Simulation summary

Si(110) slab with H atoms on the remaining surface sites, band of the bend of SiH bonded to Ge and two Si (2 modes per cell) at the reacting site before the step SiH2Cl* → SiH* + HCl(g) (at two bonded surface atoms (Ge-SiH2Cl and Ge-H)), simulation cell of 1.3 nm²; PBEsol (remark: not checked against measurements; rough, from few k-points); IR intensity per cell summed over both in-plane directions: 470 km/mol
amorphous SiO2 with 4.1 OH/nm², band of the O-H stretch of weakly hydrogen-bonded OH bonded to Si (one mode per cell) at the reacting site after the step O-H* + Si(nPr)Cl3 → O-Si(nPr)Cl2* + HCl, simulation cell of 1.5 nm²; rev-vdW-DF2 (remark: not checked against measurements; one small patch, and a learned potential made the glass; the product may have lower forms); infrared intensity I⊥ (per cell, field perpendicular to the surface plane): 15 km/mol